{"compound": "tetragonal WO3", "space_group": "#130", "method": "DFT (r2SCAN)", "remark": "doubtful: it includes the strain energy of another functional's geometry", "total-energy difference E − E_Pbcm [meV atom⁻¹]": 3.58}